Q: What does BLYP give for langasite-type CTGS?
A: The high-frequency dielectric constant is 3.44.

Q: What does DFT (LDA) give for orthorhombic Sb2Se3 (Pnma)?
A: The high-frequency dielectric constant is 23.7.
Experiment gives Sb2Se3 (Pnma) an electronic permittivity of 13.7 (Sb2S3 type, single crystal, in the basal plane, 300 K, infrared reflectivity).

Task: estimate the r²SCANh result for chalcopyrite CuGaS2 (I-42d).
Answer: high-frequency dielectric constant 6.65
When it is measured, the electronic permittivity is 6.15 (chalcopyrite).

Q: What does DFT-HSE06 give for layered perovskite strontium pyroniobate (Cmc2₁, #36)?
A: The high-frequency dielectric constant is 4.07.